| Crystal | Symmetry | System | Functional | Remark | Result |
|---|---|---|---|---|---|
| Co$_{8}$WTa$_{3}$ | #156 | neutral tantalum-site vacancy (next to 12 Co and 4 Ta), 36-atom cell | PBEsol+DMFT | - | largest lasting moment of a d shell in the paramagnet 0.333 μB; largest instantaneous moment of a d shell 1.494 μB |
| Ge$_{3}$S$_{2}$Se | #11 | chlorine at the sulfur position (site 2 of 2), 1 in 8 | MS0 | doubtful: it includes the strain energy of another functional's geometry | substitution energy 0.30 eV |
| Al$_{4}$Pd$_{5}$Ta | #123 | - | vdW-DF2 | - | density of states within about 0.2 eV of the Fermi level 0.435 states/eV per atom |
| L12 TiPt3 | Pm-3m | Pb substituting for Ti, 1 in 8 | HSE06 | - | substitution energy 3.02 eV |
| BaPtBi | P-6m2 | - | MS1 | - | density of states within about 0.4 eV of the Fermi level 0.647 states/eV per atom |
| PdK$_{2}$H$_{6}$ | #225 | - | LAK | - | theoretical band gap 3.61 eV |
| Fe3B | Pnma | (010) surface, 16.3 Å film | GAM | - | net moment 1.78 μB/atom |
| Pd$_{3}$K$_{2}$Te$_{4}$ | #69 | - | LDA | doubtful: it includes the strain energy of another functional's geometry | energy of formation -0.57 eV/atom |
| Rh2ZnGe | P4/mmm | Co substituting for Rh, 1 in 16 | r²SCAN+rVV10 | - | density of states within about 0.4 eV of the Fermi level 0.402 states/eV per atom |
| FeCoNi | P4/mmm | (110) surface, 5.2 Å film | optPBE-vdW | - | work function 4.80 eV |
| manganese monoboride | #63 | lutetium at the manganese position, 25% Lu | TM | - | density of states within about 0.4 eV of the Fermi level 0.564 states/eV per atom; spin polarisation near the Fermi level 2.18 %; net spin moment of the cell 6.191 μB; largest spin moment on one atom 2.466 μB |
| Ta3Al | Cmcm | - | PET-MAD-S 1.6 (machine-learned potential) | - | volume 17.4 Å³/atom |
| Zr$_{3}$S$_{3}$Se$_{2}$Te | #156 | scandium at the zirconium position (next to 6 S), 1 in 12 | r²SCAN+D3(BJ) | - | substitution energy 0.17 eV |
| ZnTa2O6 | C2 | - | r2SCAN | - | onset of strong absorption (10 per μm) 4.913 eV; reflectance at 589 nm 13.61 %; refractive index at 589 nm 2.169; extinction coefficient at 589 nm 0.000; refractive index at 193 nm 2.325; extinction coefficient at 193 nm 1.509 |
| AsSCl | #156 | - | HSE06+D3(BJ) | - | mean electron mass 0.45 m_e |
| Cd$_{2}$Mg$_{2}$CsAs$_{3}$ | #47 | neutral antisite cadmium on the arsenic sublattice (8-fold site), 32-atom cell, from the pure elements | HSE06 | doubtful: it includes the strain energy of another functional's geometry | defect formation energy 2.85 eV |